Calculated properties

crystal	space group	case	theory	remark	result
diffusive transport of tellurium in the bulk of rhodium	-	-	RPBE	the same calculation in r2SCAN missed its lab check	Te–V pair migration energy (Rh sites) 1.75 eV
amorphous form of In2O3	-	11 O atoms (those within 4 Å of the defect) at an O vacancy (charge +2; the missing O was bonded to 3 In; nearest metals In at 2.1 Å, In at 2.2 Å, In at 2.4 Å, In at 2.8 Å and In at 3.3 Å)	r2SCAN	not checked against measurements; a learned potential made the glass; without the cell's charged background, about 0.2 eV higher per unit of positive charge	mean initial-state chemical shift in O 1s binding energy with respect to the same sites in the defect-free host 0.29 eV
the aqueous cleavage of the B-O bond of B(OH)F-OSi(OH)3 (a cluster model of borosilicate glass) by H2F3⁻	-	3 further explicit waters, etchant at 1 mol/L, associative path	ωB97M-V/C-PCM//B3LYP-D4	this method missed its lab check; the change with temperature is unreliable; rough, as its top isn't a saddle	log10 of the per-bond transition state theory rate in s⁻¹ at 80 °C in 1 M etchant 6.0
zinc-blende gallium arsenide	-	tantalum replacing gallium, charge +1, spin 1/2, about D2d symmetry, nucleus: As with 3 Ga at 2.48 to 2.50 Å and 1 Ta at 2.50 Å, 2.5 Å from the atom with the most spin, mean of 4 alike	r2SCAN on HSE06 geometries	-	quadrupole coupling constant e²qQ/h of ⁷⁵As -74.9 MHz; Voronoi spin population of the atom 0.004 electrons
In dangling bond (backed by two As and two O) with added H near the interface of Al2O3 on In-terminated InAs(001)	-	1.0 Å below interface 1 on the InAs side, top Al2O3/cation-terminated InAs(001) interface	HISS	one site in one model; a lower structure may be missing; a form with H as a separate proton is probably lower; not checked against measurements	passivation energy referenced to molecular H2 (negative = exothermic, EF at mid-gap of InAs) 1.69 eV
splitting of CH3C(CH2)NCHCHNC(CH3)CH3* into CH3C(CH3)NCHCHN* and CH3CCH2* on the NiAl(100) surface with aluminum as the outermost layer	-	-	harmonic transition-state theory on optB88-vdW//rev-vdW-DF2	the same calculation in rev-vdW-DF2 missed its lab check on barriers; the barrier may be too low, as DFT didn't follow the whole path	log10 kf(200 °C) in s⁻¹ 6.5; log10 kf(300 °C) in s⁻¹ 7.8; log10 kf(400 °C) in s⁻¹ 8.7; log10 of the backward rate constant in site⁻¹ s⁻¹ at 300 °C and unit coverages 6.0
wurtzite GaN	P63mc	Fe on Ga's site next to Sc on Ga's site, charge 0, spin 5/2, about C1 symmetry, nucleus: Ga with 4 N at 1.93 to 1.96 Å, 3.21 Å from the atom with the most spin	r2SCAN on HSE06 geometries	-	⁶⁹Ga quadrupole coupling constant -4.31 MHz; Voronoi spin population of the atom 0.012 electrons
an O vacancy near the interface of Al-doped HfO2/SiO2 on Si(001)	-	0.8 Å into the amorphous SiO2 from interface 2, the first interface of SiO2 with HfO2, total charge +1, reaction: among the atoms of Si-H-Si, a step that breaks Si-H, O-Si and Hf-O and forms Si-Si, O-Hf, O-Hf, O-H, O-Hf and O-Al	HSE06	one path at one site in one model; an end point may not be fully relaxed; may include a change elsewhere in the stack; the products have a lower arrangement; the start differs between HSE06 and r2SCAN; not checked against measurements	reaction energy, ΔE 1.32 eV
the reaction Al(N(CH3)2)3Cl* → Al(N(CH3)2)3* + Cl* on Al/Cu-terminated η2-CuAl(001) (axes b < c < a)	-	-	rev-vdW-DF2	-	r(Al···Cl) of the scissile bond in the transition structure 2.46 Å; magnitude of the imaginary vibrational wavenumber at the saddle point, slab kept rigid 50 cm⁻¹; net adsorbate charge at the transition state from Bader analysis -1.10 e; ZPE correction to the forward barrier -0.07 eV
nickel monosilicide	Pnma	phosphorus interstitial, P_Si plus the kicked-out Si atom, p_P2 = 1 bar, competing compounds not considered	RPBE on rescaled r2SCAN geometries	not checked against measurements; the lowest interstitial has a host atom off its site, which may take a high barrier to reach; in the undisturbed crystal it would dissolve less, bind to vacancies much more strongly and perhaps move faster	log10 of the phosphorus solubility (atoms per host atom) at 100 °C -30.5; log10 of the phosphorus solubility (atoms per host atom) at 400 °C -18.9; log10 of the phosphorus solubility (atoms per host atom) at 800 °C -13.5
reaction 19/16 Mo5Si3(s) + MoCl5(g) → 37/16 Mo3Si(s) + 5/4 SiCl4(g)	-	-	r2SCAN+rVV10//rev-vdW-DF2	this method missed its lab check, putting depositions too far uphill	electronic reaction energy ΔEr -2.40 eV; reaction free energy at 200 °C with each gas at 1 bar -2.40 eV; reaction free energy at 300 °C with each gas at 1 bar -2.39 eV; reaction free energy at 400 °C with each gas at 1 bar -2.39 eV
Si on Pd's site in amorphous Pd80Si20	-	mean over sites	RPBE on r2SCAN geometries	the same calculation in r2SCAN missed its lab check; a learned potential made the glass; some hops differ from the host atom's; only 2 sites gave a value; sites were chosen for an easy hop of the host's atom	vacancy-hop activation energy relative to Pd self-diffusion (migration barrier difference minus binding energy) -0.40 eV
amorphous ternary oxide containing indium and gallium in a mole ratio of 1 to 2	-	In atom (neighbours O at 2.06, 2.18, 2.20, 2.20 and 2.31 Å; nearest metal Ga at 2.99 Å; 3.96 Å from the defect) at an O vacancy (charge +2; the missing O was bonded to 3 In and 1 Ga; nearest metals In at 2.3 Å, In at 2.3 Å, Ga at 2.5 Å, In at 2.9 Å and Ga at 3.6 Å)	HSE06 on r2SCAN geometries	such values missed their lab check, which had only other elements; a learned potential made the glass; includes a lasting rearrangement of the glass	nuclear quadrupole interaction constant C_Q(¹¹⁵In) -275 MHz; electric-field-gradient (EFG) asymmetry η 0.38
HCl(a) + O(a) → OH(a) + Cl(a) on Ni(111)	-	-	RPBE//rev-vdW-DF2	not checked against measurements	ΔE_rxn (species adsorbed separately) -1.23 eV
N_O in amorphous Ga-Zn oxide (Ga:Zn = 5:1)	-	O site originally coordinated by three Ga atoms at 1.84, 1.88 and 1.90 Å	HSE06	a learned potential made the glass; not checked against measurements, and a related check on crystals missed; one site in one model	incorporation energy of ½N2 into the O vacancy (initial charge 0, final charge -1, Fermi energy at the CBM, negative if exothermic) -1.13 eV; incorporation energy of ½N2 into the O vacancy (initial charge +2, final charge -1, Fermi energy at the CBM, negative if exothermic) -2.60 eV
amorphous multicomponent oxide with In, Ga and Zn cations in a mole ratio of 3:1:1	-	Zn atom (neighbours O at 1.95, 1.97, 2.03 and 2.07 Å; nearest metal In at 3.10 Å), melt-quench model no. 5, without defects	r2SCAN	not checked against measurements; a learned potential made the glass	initial-state contribution to the Zn 1s binding energy shift from the average over Zn atoms in the defect-free film 0.13 eV